r2SCAN predicts that P substituting for S in CsGdS2 in P63/mmc (1 in 16) has a theoretical HOMO-LUMO energy gap ΔE<sub>HL</sub> of 0.000 eV.
HISS predicts that a neutral Mg vacancy defect in a sheet of Sn<sub>3</sub>MgO<sub>4</sub> (periodic cell with 32 atoms) has a theoretical HOMO-LUMO energy gap ΔE<sub>HL</sub> of 1.777 eV, a total spin magnetic moment of the cell of 2 μ_B and a max. atomic spin moment m<sub>s</sub> of 0.126 μ_B.
PBEsol predicts that Sn substituting for As (site 1 of 3) in In6NP2As3 in P1 (1 in 12) has a theoretical HOMO-LUMO energy gap ΔE<sub>HL</sub> of 0.000 eV.
HSE06 gives a neutral As vacancy defect (site 1 of 3) in Ga<sub>3</sub>B<sub>3</sub>NAs<sub>5</sub> in P2 (periodic cell with 24 atoms) a theoretical HOMO-LUMO energy gap ΔE<sub>HL</sub> of 0.000 eV.
HSE06 gives Bi substituting for Ge (site 8 of 12) in SnGe6Si in P3m1 (1 in 36) a theoretical HOMO-LUMO energy gap ΔE<sub>HL</sub> of 0.000 eV.
LDA gives a neutral Ga-on-Sb antisite in Ga<sub>2</sub>In<sub>3</sub>P<sub>4</sub>Sb in P1 (periodic cell with 40 atoms) (remark: doubtful) a theoretical HOMO-LUMO energy gap ΔE<sub>HL</sub> of 0.000 eV.
HSE06 predicts that a neutral Sc vacancy defect (3-fold site) in Sc<sub>4</sub>N<sub>2</sub>Se<sub>3</sub> in C2/m (periodic cell with 27 atoms) has a theoretical HOMO-LUMO energy gap ΔE<sub>HL</sub> of 0.550 eV, a total spin magnetic moment of the cell of 3 μ_B and a max. atomic spin moment m<sub>s</sub> of 0.544 μ_B.
PBEsol predicts that a neutral Na vacancy defect in Al<sub>2</sub>NaKSi<sub>2</sub> in P4mm (periodic cell with 48 atoms) has a theoretical HOMO-LUMO energy gap ΔE<sub>HL</sub> of 0.000 eV.
HSE06 gives N substituting for O (site 3 of 4) in Mg3Zn4O7 in C2 (1 in 14) a theoretical HOMO-LUMO energy gap ΔE<sub>HL</sub> of 1.979 eV, a total spin magnetic moment of the cell of 1 μ_B and a max. atomic spin moment m<sub>s</sub> of 0.663 μ_B.
HSE06 predicts that NiSb<sub>7</sub>Te<sub>6</sub> in Cm (large pair separation) has a theoretical HOMO-LUMO energy gap ΔE<sub>HL</sub> of 0.000 eV.
HSE06 predicts that Ti<sub>3</sub>Tl<sub>3</sub>Cs<sub>6</sub>Br<sub>16</sub>Cl<sub>2</sub> in Cm (intermediate pair configuration) has a theoretical HOMO-LUMO energy gap ΔE<sub>HL</sub> of 2.630 eV, a total spin magnetic moment of the cell of 3 μ_B and a max. atomic spin moment m<sub>s</sub> of 0.914 μ_B.
DD-r2SCANH predicts that a neutral In-on-Se antisite (3-fold site) in YInSe2 in R3m (28-atom cell) has a theoretical HOMO-LUMO energy gap ΔE<sub>HL</sub> of 0.000 eV.